Task: estimate the PBE result for α-Sn [Fd-3m].
Answer: length of lattice vector a 6.655 Å, mass density 5.349 g cm⁻³, average nearest-neighbour interatomic distance 2.882 Å and mean Sn–neighbor distance (4 nearest neighbors) 2.882 Å
Measurements on it find a = 6.47 Å (α, gray, diamond cubic, 291 K) and a density of 5.765 g/cm³ (gray tin).

Task: estimate the r²SCAN+rVV10 result for a (111) slab of diamond (C) (22.6 Å film, hydrogen-capped).
Answer: ionization energy 3.45 eV